1. PdPtNi2Te8 (space group C2/m): LDA (remark: doubtful: it includes the strain energy of another functional's geometry) E_mix (ref. PtNiTe4 and PdNiTe4, both P2/m) 0.605 meV atom⁻¹